crystal, case, theory, spin density integrated over the atom's Voronoi cell [electrons]
Si, "N_Si center, charge 0, spin 1/2, about C3v symmetry, nucleus: Si with 4 Si at 2.32 to 2.35 Å, 2.32 Å from the atom with the most spin, mean of 3 alike", DD-PBE0 on HSE06 geometries, 0.028